Computed values

With DFT (r2SCAN), we obtain for AlB2-type zirconium diboride a density of 6.07 g/cm³, a cohesive energy of 7.09 eV/atom and a states at Fermi level of 0.09 per eV per atom. In experiments on it, the density is 6.1 g/cm³ (theoretical density) and the cohesive energy is 7.11 eV per atom (hexagonal, atomization energy from thermochemical data at 298 K).
With DFT (r2SCAN), we obtain for cesium dicyanamide (CsC2N3) (R3, #146) a net magnetic moment of 0.0 μB per atom.
Calculations on the Nb-Ni-Sn compound NbNiSn (P63/mmc, #194) (without spin polarization) with DFT (r2SCAN) yield a bulk modulus of 161 GPa.
Calculations on the Os-V-Ga compound Os2VGa (Fm-3m, #225) with DFT-PBE yield a bulk modulus of 271 GPa.
Calculations on Ba1 Ga2 O7 Sb2 (R32, #155) with DFT (r2SCAN) yield a density of 4.84 g/cm³, an energy above competing phases of 6 meV/atom and a cohesive energy of 4.75 eV/atom.
Calculations on strontium nitride bromide (Sr2NBr) (R-3m, #166) with DFT-PBE yield a calculated band gap of 1.8 eV.
Calculations on Cu4 Sb1 Te3 (Pmm2, #25) with DFT (r2SCAN) yield a density of 6.72 g/cm³, a cohesive energy of 3.13 eV/atom and a states at Fermi level of 0.343 per eV per atom.
Calculations on MgVO3 (Cmcm) with r2SCAN+rVV10 yield a shear modulus of 36 GPa and a Young's modulus of 97 GPa.
Calculations on Ag1 In1 P2 Se6 (R3, #146) with vdW-DF-cx yield a formation energy of -0.2 eV per atom.
Calculations on the Zr-Ni-Ag compound Zr4NiAg (I422, #97) with DFT (r2SCAN) yield a net magnetic moment of 0.0 μB per atom.
Calculations on the V-Fe-Ni compound VFe2Ni (F-43m, #216) with DFT (r2SCAN) yield a formation energy of 0.0 eV per atom.
Calculations on lanthanum fluoride selenide (LaSeF) (P63/mmc, #194) with r2SCAN+D4 yield a volume of 21 Å³ per atom.